First-principles data

We ran PBEsol on Ge(Al) (7-fold site) in Mg3Ag2Al7 in R-3m (site fraction 1/28) (remark: doubtful) and found that its density of states within about 0.4 eV of the Fermi energy is 0.340 states/eV per atom.
When neutral F(i) in IrIn2O6 in Pnnm (36-site supercell) is calculated with HISS (remark: doubtful: the run may have ended in a false, metastable or unconverged electronic or spin state), the density of states within about 0.4 eV of the Fermi energy is 0.167 states/eV per atom.
We ran LDA on Br(Se) (next to 3 Ta) in a sheet of VTaCSe2 (25% Br doping) and found that its density of states within about 0.4 eV of the Fermi energy is 0.380 states/eV per atom.
When Ta substituting for Ti (5-fold site) in Ti5P3 in P63/mcm (1 in 20) is calculated with HSE06, the density of states within about 0.4 eV of the Fermi energy is 0.574 states/eV per atom.
When Ca3Ag6Sn5Si in Fmm2 is calculated with HSE06, the density of states within about 0.4 eV of the Fermi energy is 0.296 states/eV per atom and the energy of mixing ΔE_mix (reference states: CaAg2Si2 and CaAg2Sn2, both in space group I4/mmm) is 11.52 meV/atom.
When SrCu2Al3 in Cmcm is calculated with PBEsol+D3, the density of states within about 0.4 eV of the Fermi energy is 0.247 states/eV per atom.
When Sc7SnGeTe2 in Cm is calculated with BEEF-vdW, the density of states within about 0.4 eV of the Fermi energy is 1.094 states/eV per atom.
We ran rSCAN on BaPtAuAsSb in P4/nmm and found that its density of states within about 0.4 eV of the Fermi energy is 0.323 states/eV per atom.
We ran WC on TaRhCo2 in P4/mmm and found that its density of states within about 0.4 eV of the Fermi energy is 0.979 states/eV per atom.
We ran HSE06 on TaNbMoAl9 in Fmm2 and found that its density of states within about 0.4 eV of the Fermi energy is 0.251 states/eV per atom.
We ran LDA on Ca2Ag5Zn2 in P4/mmm and found that its density of states within about 0.4 eV of the Fermi energy is 0.392 states/eV per atom.
When As(Ir) in Cu3Au-type TiIr3 (site fraction 1/24) is calculated with r²SCAN, the density of states within about 0.4 eV of the Fermi energy is 0.568 states/eV per atom.
When neutral C(i) in Ca3Ga4Al2 in C2/m (27-site supercell) is calculated with r²SCAN+SOC, the density of states within about 0.4 eV of the Fermi energy is 0.347 states/eV per atom.
When CaMg14Hf in P4/mmm is calculated with HSE06, the density of states within about 0.4 eV of the Fermi energy is 0.468 states/eV per atom.
We ran optB86b-vdW on a neutral Si vacancy (site 2 of 3) in Sr2Pt3AuSi4 in P-4m2 (40-atom cell) and found that its density of states within about 0.4 eV of the Fermi energy is 0.469 states/eV per atom.
When neutral V(Nb) (site 4 of 4) in Ta2Nb4As3P3 in Cm (36-site supercell) is calculated with HSE12, the density of states within about 0.4 eV of the Fermi energy is 0.237 states/eV per atom.